Computed values

| compound | space group | case | theory | typical spacing from one molybdenum atom to the closest other molybdenum atom [Å] | typical distance d(Mo–Al) to the closest Al atom [Å] | typical distance d(Mo–Ru) to the closest Ru atom [Å] | typical spacing from one aluminum atom to the closest other aluminum atom [Å] | typical distance d(Al–Ru) to the closest Ru atom [Å] | typical spacing from one ruthenium atom to the closest other ruthenium atom [Å] |
|---|---|---|---|---|---|---|---|---|---|
| ruthenium aluminide | Pm-3m | Mo randomly substituted for Al, concentration 24% on the aluminum sublattice, 11.8 per 100 sites overall | DFT (PBEsol) | 3.10 | 2.95 | 2.53 | 2.96 | 2.57 | 2.98 |